Computed values

* ZrO₂ (amorphous), reaction Zr-O + H2O → Zr-OH + H-O of one molecule with one Zr-O bond, reactant state with the molecule at the site, one scissile bond of 1.99 Å picked for a low-energy TS, attacked Zr centre bearing 6 O, departing O bearing 2 Zr at 119° to the scissile bond: r2SCAN+rVV10 (remark: a learned potential made the glass; other bonds change too) Bader charge of the attacked Zr 2.63 e, Bader charge of the leaving O -1.25 e, Bader charge of the molecule's O -1.36 e, Bader charge of the transferred H 0.66 e
* isolated neutral Cl–Tl atom pair, lowest state found, E(AB) − E(A) − E(B): scalar-relativistic ωB97M-V (remark: not checked against measurements) interaction energy (0.7 Å apart) 660.6 eV, interaction energy (0.8 Å apart) 398.6 eV, interaction energy (0.9 Å apart) 246.5 eV
* polar orthorhombic HfO₂ (space group 29) with a cation-site Ce fraction of 25%, fully relaxed, one Hf₂₄Ce₈O₆₄ SQS, uniform switching through the tetragonal P4_2/nmc structure: DFT (LDA) (remark: the same calculation in r2SCAN+rVV10 missed its lab check; the tetragonal structure is distorted; real films switch at far lower fields) intrinsic coercive field from the path's steepest slope (forward) 5.9 MV/cm, intrinsic coercive field from the path's steepest slope (backward) 5.5 MV/cm
* the reaction Ru(tmm)(CO)3* → Ru(CH2C(CH)CH2)(CO)3* + H* on Ru/Si-terminated CsCl-type RuSi(110) precovered with 2.4 tmm per nm², 1.7 nm² cell, tmm: trimethylenemethane: rev-vdW-DF2 C-H distance in the transition state (breaking bond) 1.75 Å, magnitude of the transition state's imaginary frequency (rigid slab) 651 cm-1, net Bader charge on the adsorbate in the transition state -0.36 e, zero-point correction to the forward barrier -0.16 eV
* InGaZnO₄ (amorphous, low density, 5.24 g/cm³), Zn atom (bonded to 4 O; 3.24 Å from the defect) at an O vacancy holding one H (charge +1; as H on metal; the missing O was bonded to 1 In, 1 Ga and 1 Zn; nearest metals Ga at 1.5 Å, Zn at 2.4 Å, In at 3.3 Å, Zn at 3.4 Å and Zn at 3.4 Å): DFT-r2SCAN (remark: not checked against measurements; a learned potential made the glass; without the cell's charged background, about 0.2 eV higher per unit of positive charge; with the core hole its sign may differ) initial-state Zn 1s binding-energy shift (relative to its element's mean in the defect-free film) 0.05 eV, initial-state Zn 1s binding-energy shift (relative to the same atom without the defect) -0.12 eV
* the gas-phase ion-pair formation e⁻ + SiF4(thf) → SiF4⁻ + THF⁺ + e⁻, thf: tetrahydrofuran: ωB97M-V//ωB97X-D3(BJ) (remark: not checked against measurements) thermochemical threshold energy at 0 K 9.86 eV
* a-InZnO (In:Zn = 1:3), Zn atom (neighbours O at 1.92, 1.93 and 2.03 Å; nearest metal Zn at 2.59 Å; 1.8 Å from the defect) with the most spin in its sphere at an O vacancy (charge +1; the missing O was bonded to 2 In and 2 Zn; nearest metals Zn at 1.8 Å, Zn at 2.3 Å, In at 2.4 Å, In at 2.6 Å and Zn at 2.8 Å): DFT-r2SCAN (remark: not checked against measurements; a learned potential made the glass; it may ionize in a larger cell; the isotropic part lacks core polarization; this form is never the stable one in HSE06) isotropic ⁶⁷Zn hyperfine coupling 320 MHz, principal ⁶⁷Zn hyperfine value (smallest in size) 311 MHz, principal ⁶⁷Zn hyperfine value (middle in size) 312 MHz, principal ⁶⁷Zn hyperfine value (largest in size) 337 MHz
* (2×1) oxygen-covered Mo(110) surface at half-monolayer coverage in threefold sites, reaction H2 → H* + H* (dissociative adsorption), in-plane supercell area 1.12 nm²: RPBE//r2SCAN+rVV10 (remark: not checked against measurements) adsorption energy before reaction (negative if bound) 0.23 eV, reaction energy (from the separated reactants to the product) -0.47 eV